Computed values

formula, space group, system, functional, remark, harmonic frequency ω [cm-1]
α-alumina, R-3c, "substitutional C impurity at the O site, charge -1, C2 symmetry, local vibrational mode: the 2nd highest of 2", PBEsol at r²SCAN's lattice, "its lab check passed, but had no case like this; may lie within the host's longitudinal optical band", 870